Calculated properties

Formula  Symmetry  Case  Functional  Remark  Result  observed
Ag4Mg8ZnAl3Te16  P1  -  DFT-r2SCAN  -  formation energy per atom -0.70 eV/atom  -
TlMgF3 (thallium magnesium fluoride)  Fd-3m  -  DFT-r2SCAN  -  net magnetization 0.00 μB/atom  -
TiMnCoNiSb2  R3m  -  DFT-r2SCAN  -  formation energy per atom -0.47 eV/atom  -
CaSc2Pt3  P4/mmm  -  DFT-r2SCAN  -  bulk modulus B 111 GPa  -
GdHfO2N(1 0 0) surface  Pnma  -  DFT-r2SCAN  -  surface energy per unit area 1.38 J/m^2  -
KLiSiAs2  Fddd  -  DFT-r2SCAN  -  formation energy per atom -0.60 eV/atom  -
stannite CZTS  -  -  r2SCANh  -  calculated min. direct gap 1.06 eV; density 4.61 g/cm3; formation energy with respect to competing phases -14 meV atom⁻¹  density = 4.567 g/cm³ (kesterite, powder, X-ray density, X-ray diffraction)
Ni5Be4Te  P4/nmm  -  DFT-r2SCAN  -  calculated bandgap energy 0.00 eV  -
PtRuP8F24  C2  (110) surface  r2SCAN+rVV10  perhaps lowered by a distortion  surface energy per unit area 0.09 J/m^2  -
NbIn7Sb8(1 1 0) surface  F-43m  -  DFT-r2SCAN  on (110), C next to In, H to Nb and Sb  r2SCAN final-state (FS) energy of CH4 split into neighbouring adsorbates 1.19 eV  -
L12 FeNi3  Pm-3m  -  DFT-r2SCAN  -  bulk modulus B 210 GPa  -
HfMoC2  P63/mmc  -  DFT-r2SCAN  -  formation energy per atom -0.64 eV/atom  -